First-principles data

zircon-type HfSiO<sub>4</sub>, O-vacancy-assisted migration of O-site S, q=+2
functional: DFT-HSE06
migration energy (E<sub>m</sub>) for three-dimensional transport: 2.51 eV

tetragonal SrTiO<sub>3</sub>, N diffusing interstitially, q=-1
functional: RPA+ on r2SCAN's orbitals
remark: this method missed its lab check
migration energy barrier for 3D percolation: 1.15 eV

diamond-cubic Si, Zr diffusing interstitially, q=+1, unpaired electrons: 3
functional: RPA+ on r2SCAN's orbitals
remark: If the spin changes on the way, to 1 unpaired electrons, the barrier in r2SCAN could be as low as 2.15 eV; If the spin changes on the way, to 1 unpaired electrons, the barrier in HSE06 could be as low as 2.20 eV; r2SCAN's gap at that k-point is only 0.46 eV in one structure, and the RPA is unsure at small gaps
migration energy barrier for 3D percolation: 2.62 eV

AlAs (F-43m), Ge migration by the interstitial mechanism, zinc-blende, charge +2
functional: DFT-r2SCAN
migration energy (E<sub>m</sub>) for three-dimensional transport: 1.60 eV

In2O3, Hf migration by the vacancy mechanism, bixbyite, on In's site, paired with a vacancy of In, charge -2
functional: RPA+ on r2SCAN's orbitals
remark: this method missed its lab check
migration energy barrier for 3D percolation: 3.06 eV

AlN (P63mc), Pt migration by the interstitial mechanism, wurtzite, charge 0
functional: DFT-r2SCAN
migration barrier within the (0 0 1) plane: 1.27 eV
upper bound on the 3D migration barrier: 2.03 eV

fluorite-type NiSi<sub>2</sub>, B diffusing interstitially
functional: DFT-r2SCAN
migration energy along at least the [1 0 0] direction: 0.12 eV

zincblende ZnSe, Zn-vacancy-assisted migration of Zn-site Ga, q=-1
functional: DFT-HSE06
migration energy (E<sub>m</sub>) for three-dimensional transport: 1.69 eV
maximum saddle-point energy of jumps in which the solute moves: 1.69 eV